[r²SCAN+U] RuCo3Lu4O14 [R-3m, no. 166]: energy of formation = -2.39 eV per atom
[DFT-r2SCAN] multilayer Ti3C2 MXene: energy of formation = -0.81 eV per atom
[r²SCAN+rVV10] Cu2Se3 [Pnma, no. 62]: energy of formation = -0.07 eV per atom
[DFT-r2SCAN] ZnAl2Se4 [Imma]: energy of formation = -0.85 eV per atom
[DFT-r2SCAN] PtSi2O6 [P-3, no. 147]: energy of formation = -2.17 eV per atom
[DFT-r2SCAN] Fe2MoB4 [Immm, no. 71]: energy of formation = -0.32 eV per atom
[DFT-r2SCAN] GaMnLi2 [F-43m, no. 216]: energy of formation = -0.22 eV per atom
[DFT-r2SCAN] MnP-type IrSi [Pnma]: energy of formation = -0.73 eV per atom [measured: formation enthalpy = -133.89 kJ/mol]
[DFT-r2SCAN] GaCo2Mg [Fm-3m, no. 225]: energy of formation = -0.01 eV per atom
[DFT-r2SCAN] Sr2LiBrO6 [Fm-3m, no. 225]: energy of formation = -1.61 eV per atom
[r²SCAN+U] Sr2FeRuO6 [C2/m]: energy of formation = -2.29 eV per atom
[r²SCAN+rVV10] VSCl [I4_1md, no. 109]: energy of formation = -1.27 eV per atom
[r²SCAN+rVV10] MgSi2Se5 [I-4m2, no. 119]: energy of formation = -0.61 eV per atom
[DFT-r2SCAN] Sc6Si [P-1, no. 2]: energy of formation = -0.25 eV per atom
[r²SCAN+rVV10] BiCsTe2 [R-3m, no. 166]: energy of formation = -0.74 eV per atom
[r²SCAN+rVV10] ScTaO7S [C2/c, no. 15]: energy of formation = -2.66 eV per atom